DFT results

- Pb2GeSi2 (R-3m), on the lattice of Sn2GeSi2: PBEsol computed VBM–CBM gap 0.00 eV
- CsYCdBr6 (P312): HSE06 E_f -1.79 eV/atom
- PtRhB2 (I-4m2, No. 119): r2SCAN a 3.783 angstrom, lattice parameter c 7.479 angstrom, crystallographic density D_x 9.917 g/cm3, avg. NN distance r_NN 1.934 angstrom, smallest first-neighbour distance of platinum 2.143 angstrom, longest Pt bond length in the first coordination shell 2.143 angstrom
- CsRbLi4P2 (Pmm2, No. 25): PET-MAD-S 1.6+D3(BJ) (machine-learned potential) Debye temperature Θ_D from the average sound velocity 271.4 K
- RbPN2 (Fd-3m, No. 227): PBEsol (remark: doubtful: two programs disagree under PBEsol) minimum optical phonon frequency ω_min at the Γ point (imaginary modes negative) -115.6 1/cm
- Zr2NiAg (Fm-3m, No. 225): PBEsol+DMFT maximum PM-phase persistent d-shell moment 0.168 μB, maximum equal-time d-shell moment 1.057 μB, quasiparticle mass enhancement 1/Z 1.143
- Ba2Al3Ag (R-3m): SevenNet-l3i5 (machine-learned potential) atomic volume 26.9 Å^3/atom
- YFCl2 (P63/mmc): r²SCAN+D3(BJ) atomic volume 21.3 Å^3/atom